DFT results

HSE06 hybrid DFT run on Co3Al3Si (R-3m), Ga substituting for Si, 1 in 4 (remark: doubtful) finished: net μ_spin per cell = 6.229 Bohr magnetons
r²SCAN+D3(BJ) run on tetragonal Ba1 Br1 H5 O3 (P4/nmm, tetragonal), tellurium substituting for bromine, sublattice concentration 1/4 finished: net μ_spin per cell = 1 Bohr magnetons
r2SCAN meta-GGA run on InAl6Sb7 (R3m), neutral Sb vacancy (site 6 of 7), 42-atom cell (remark: doubtful) finished: net μ_spin per cell = 0.333 Bohr magnetons, maximum local spin moment = 0.062 Bohr magnetons
r²SCAN+D3(BJ)-ATM run on monoclinic Cd3 Mg2 S8 Zn3 (Pm, monoclinic), copper substituting for magnesium (site 2 of 2), sublattice concentration 1/4 (remark: doubtful: the moment doesn't fit the electron count, so bands are partly filled on this k-mesh) finished: net μ_spin per cell = 0.824 Bohr magnetons, maximum local spin moment = 0.356 Bohr magnetons
DFT (PBEsol) run on EuHBr (P4/nmm), Se substituting for Br, 1 in 8 finished: net μ_spin per cell = 55 Bohr magnetons, maximum local spin moment = 6.688 Bohr magnetons
DFT-LDA run on ScInAlN3 (P3m1), neutral Al vacancy (site 1 of 2), 36-atom cell (remark: doubtful: the moment doesn't fit the electron count, so bands are partly filled on this k-mesh) finished: net μ_spin per cell = 1.555 Bohr magnetons, maximum local spin moment = 0.210 Bohr magnetons
rev-vdW-DF2 run on AcHBrI (R3m), Se substituting for Br, 1 in 7 finished: net μ_spin per cell = 0.999 Bohr magnetons, maximum local spin moment = 0.375 Bohr magnetons
PBEsol+SOC run on Sr2SnO4 (P42/ncm), V substituting for Sn, 1 in 4 finished: net μ_spin per cell = 1.002 Bohr magnetons, maximum local spin moment = 0.925 Bohr magnetons, largest orbital moment magnitude on any atom = 0.055 Bohr magnetons
MS-B86bl run on ferroelectric LiNbO3 (R3c), Si substituting for Li, 12.5% Si finished: net μ_spin per cell = 3 Bohr magnetons, maximum local spin moment = 0.402 Bohr magnetons
HSE06 hybrid DFT run on α-GeTe (R3m), Cr substituting for Ge, 3.7% Cr finished: net μ_spin per cell = 4 Bohr magnetons, maximum local spin moment = 3.820 Bohr magnetons
DFT (PBEsol) run on trigonal Mg₂SiO₄ (magnesium orthosilicate) (P3̄m1, trigonal), silver substituting for silicon, sublattice concentration 1/4 finished: net μ_spin per cell = 0.999 Bohr magnetons, maximum local spin moment = 0.467 Bohr magnetons
r2SCAN meta-GGA run on fluorite calcium fluoride, bismuth substituting for calcium, sublattice concentration 1/8 finished: net μ_spin per cell = 1 Bohr magnetons, maximum local spin moment = 0.321 Bohr magnetons
r2SCAN meta-GGA run on SrGa2S4 (Cccm), As substituting for S (site 1 of 2), 1 in 32 finished: net μ_spin per cell = 1 Bohr magnetons, maximum local spin moment = 0.410 Bohr magnetons
TM run on rhombohedral As6 In7 N1 (R3m, rhombohedral), neutral vacant indium site (site 2 of 7), 42 atoms per supercell (remark: doubtful: the moment doesn't fit the electron count, so bands are partly filled on this k-mesh) finished: net μ_spin per cell = 2.728 Bohr magnetons, maximum local spin moment = 0.496 Bohr magnetons
rVV10 run on trigonal Mo1 Se2 Ta1 Te2 (P3m1, trigonal), arsenic substituting for tellurium (site 1 of 4), sublattice concentration 1/12 (remark: doubtful) finished: net μ_spin per cell = 0.846 Bohr magnetons, maximum local spin moment = 0.158 Bohr magnetons
RS-DDH run on cooperite (platinum(II) sulfide), vanadium substituting for platinum, sublattice concentration 1/16 (remark: doubtful) finished: net μ_spin per cell = 3 Bohr magnetons
DFT-LDA run on monoclinic Mg₂V₂O₇ (magnesium pyrovanadate) (C2/m, monoclinic), phosphorus substituting for oxygen (4-fold site), sublattice concentration 1/21 finished: net μ_spin per cell = 1 Bohr magnetons, maximum local spin moment = 0.288 Bohr magnetons
DFT (PBEsol) run on Rb2NiF4 (I4/mmm), neutral Rb vacancy, 28-atom cell (remark: doubtful) finished: net μ_spin per cell = 0.057 Bohr magnetons, maximum local spin moment = 1.673 Bohr magnetons
PBEsol+SOC run on cubic Al1 Cr1 (Fd3̄m, cubic), iron substituting for chromium, sublattice concentration 1/16 (remark: doubtful: the moment doesn't fit the electron count, so bands are partly filled on this k-mesh) finished: net μ_spin per cell = 0.719 Bohr magnetons, maximum local spin moment = 1.977 Bohr magnetons, largest orbital moment magnitude on any atom = 0.108 Bohr magnetons
DFT (PBEsol) run on triclinic Ag2 As1 O6 V1 (P1̄, triclinic), germanium substituting for arsenic, sublattice concentration 1/4 (remark: doubtful: the moment doesn't fit the electron count, so bands are partly filled on this k-mesh) finished: net μ_spin per cell = 0.570 Bohr magnetons, maximum local spin moment = 0.081 Bohr magnetons
HSE06 hybrid DFT run on Tl5Te2Br (I4/mcm), neutral Br vacancy, 32-atom cell (remark: doubtful) finished: net μ_spin per cell = 0.000 Bohr magnetons, maximum local spin moment = 0.000 Bohr magnetons
r²SCAN+rVV10 run on ScTaO4 (P2/m), neutral Ta-on-Sc antisite, 24-atom cell finished: net μ_spin per cell = 2 Bohr magnetons, maximum local spin moment = 0.365 Bohr magnetons
DFT (PBEsol) run on monoclinic Al2 Ga1 In3 P6 (Cm, monoclinic), neutral vacant aluminum site (site 1 of 2), 36 atoms per supercell (remark: doubtful) finished: net μ_spin per cell = 0.193 Bohr magnetons, maximum local spin moment = 0.022 Bohr magnetons
r²SCAN+rVV10 run on Rh2O3(II)-type Fe2O3 (Pbcn), Mn substituting for Fe, 1 in 16 finished: net μ_spin per cell = 77 Bohr magnetons, maximum local spin moment = 4.053 Bohr magnetons